Simulation summary

According to HSE06+D3(BJ), a 2D sheet of Pt3S5Se5Ti2 in Cm (2L) (remark: doubtful: this k-mesh is coarse for a metal) has a valence band maximum below the vacuum level of 6.27 eV. At the HSE06 hybrid DFT level, the Sb_Sn defect in Ge3SnTe4 in R3m (substitution level 1/4) shows a calculated energy gap between occupied and unoccupied states of 0.000 eV. According to DFT-LDA, AsFe3 in Pm-3m (remark: doubtful) has a Voigt–Reuss–Hill shear modulus of 29.64 GPa, a Young's modulus (Voigt–Reuss–Hill average) of 85.67 GPa, a c11 of 275.9 GPa, a c12 of 251.1 GPa, a c44 of 52.51 GPa and a magnetocrystalline anisotropy energy (positive for an easy axis) of 0.000 meV atom⁻¹. According to r2SCAN meta-GGA, CHf4N in I-4m2 has a near-Fermi-level density of states (DOS, window half-width ≈ 0.4 eV) of 0.394 states/eV per atom. At the N12 level, the neutral Cd_Al defect (site 1 of 2) in Al2CdS3Se in P1 (35-atom cell, μi = μi(pure element)) (remark: doubtful: it includes the strain energy of another functional's geometry) shows an E_form of 2.56 eV. At the r2SCAN meta-GGA level, the P_Sb defect (site 2 of 4) in Al3AsGa2Sb4 in P1 (substitution level 1/12) shows a cell parameter a of 4.256 angstrom, a cell parameter along the b axis of 6.003 angstrom, a unit-cell parameter c of 11.26 angstrom, an average bond length at the dopant site (4 nearest neighbors) of 2.427 angstrom and a relative change in mean atomic volume of -2.388 %. At the DFT-LDA level, AsB5Bi2P2 in P1 shows an effective mass of electrons of 0.27 m0. According to r2SCAN meta-GGA, the S_Te defect in TeZr3 in P4/mmm (substitution level 1/8) has a cell parameter a of 3.717 angstrom, a unit-cell parameter c of 6.435 angstrom, an average bond length at the dopant site (10 nearest neighbors) of 3.026 angstrom and a relative change in mean atomic volume of -1.439 %. At the r2SCAN meta-GGA level, a neutral Pd vacancy in MgPd3In3 in R-3m (28-atom cell, from the pure elements) shows an E_form of 1.11 eV. According to rVV10, a 2D sheet of AsS2 in C2 (layer count 1) has a valence band maximum below the vacuum level of 5.80 eV. According to r²SCAN+D3(BJ)-ATM, the Ga_Mg defect (site 2 of 2) in As4Mg2SiSn in I-4 (substitution level 1/10) has a calculated maximum bandgap in the neighbourhood of the Fermi energy of 1.415 eV and a calculated energy gap between occupied and unoccupied states of 0.000 eV. At the r2SCAN meta-GGA level, S8Zr5 in C2/m shows a cell parameter a of 12.27 angstrom, a cell parameter along the b axis of 7.294 angstrom and a unit-cell parameter c of 8.732 angstrom. At the r2SCAN meta-GGA level, Ga2MgNi2Y in P-3m1 shows a mean atomic volume of 16.5 Å3/atom. According to TM, Bi substituting for Sn in AuSn2 in C2/c (1 in 16) has a near-Fermi-level density of states (DOS, window half-width ≈ 0.4 eV) of 0.448 states/eV per atom. According to TM, CNNbTa in P63mc has a near-Fermi-level density of states (DOS, window half-width ≈ 0.4 eV) of 0.312 states/eV per atom. According to HSE06 hybrid DFT, the (010) surface of TaAu5 in Amm2 (8.4 Å film) has a calculated E_gap of 0.00 eV. At the vdW-DF3-opt1 level, the Rh_Ga defect in 2H-AsGa (substitution level 1/24) shows a calculated energy gap between occupied and unoccupied states of 0.093 eV. According to HSE06 hybrid DFT, Hf substituting for La in SrLa2S2F4 in I4/mmm (1 in 10) has a calculated maximum bandgap in the neighbourhood of the Fermi energy of 2.481 eV and a calculated energy gap between occupied and unoccupied states of 0.000 eV. At the r2SCAN meta-GGA level, NaBC in P-6m2 shows a cell parameter a of 2.806 angstrom and a unit-cell parameter c of 4.164 angstrom. According to DFT (PBEsol), an AsGa3In2P4(100) slab in Imm2 (6.0 Å thick film) has a γ_surf of 0.79 J/m². At the DFT (PBEsol) level, MoMnGaC in P-3m1 shows a mean atomic volume of 11.9 Å3/atom. According to r2SCAN meta-GGA, a C3MoTi2(001) slab in Pnma (4.6 Å thick film) (remark: doubtful) has a near-Fermi-level density of states (DOS, window half-width ≈ 0.2 eV) of 0.499 states/eV per atom. According to MGGAC, an AlCoIrMn(110) slab in F-43m (10.3 Å thick film) has a work function of 4.83 eV. At the r2SCAN meta-GGA level, the (110) surface of Mg5Ga4Al4 in I4/m (7.7 Å film) (remark: doubtful) shows a near-Fermi-level density of states (DOS, window half-width ≈ 0.2 eV) of 0.333 states/eV per atom. At the r²SCAN+D3(BJ) level, a 2D sheet of Ga3In3STe5 in Cm (2L) (remark: doubtful) shows a valence band maximum below the vacuum level of 5.24 eV. According to HSE06 hybrid DFT, Pb substituting for In (next to 1 P and 3 S) in In5P3S3 in Pm (1 in 15) (remark: doubtful: a hybrid seldom loses a moment, so this one has probably kept a false state from its start) has a calculated maximum bandgap in the neighbourhood of the Fermi energy of 0.991 eV, a calculated energy gap between occupied and unoccupied states of 0.000 eV, a net μ_spin per cell of 0.000 μB and a maximum site-projected spin moment of 0.000 μB. At the HSE06 hybrid DFT level, hexagonal F6GeRb2 in P63mc shows a calculated maximum bandgap in the neighbourhood of the Fermi energy of 8.724 eV and a calculated energy gap between occupied and unoccupied states of 8.724 eV. According to r²SCAN0, the Sb_Bi defect in BiNSr2Zn in P21/m (substitution level 1/6) has a calculated maximum bandgap in the neighbourhood of the Fermi energy of 1.671 eV and a calculated energy gap between occupied and unoccupied states of 1.671 eV. At the TPSS level, Co3PdSi4Zr2 in C222 shows a near-Fermi-level density of states (DOS, window half-width ≈ 0.4 eV) of 0.596 states/eV per atom. At the HSE06 hybrid DFT level, a Cl6NbRb(11-20) slab in R-3m (4.8 Å thick film) shows an average nearest-neighbour interatomic distance of 2.496 angstrom, a film thickness measured between the outermost atomic centers of 3.319 angstrom and a minimum interatomic distance of 2.351 angstrom. According to DFT-LDA, Cl6LiMn2Na in R3 has a magnetic moment per atom of 1.00 μB per atom. At the r²SCAN+D3(BJ) level, the Bi_Ru defect in CaO6RuSr2 in P21/c (substitution level 1/4) shows a near-Fermi-level density of states (DOS, window half-width ≈ 0.4 eV) of 0.267 states/eV per atom, a spin polarization around the Fermi energy of 95.24 %, a net μ_spin per cell of 5 μB and a maximum site-projected spin moment of 1.016 μB.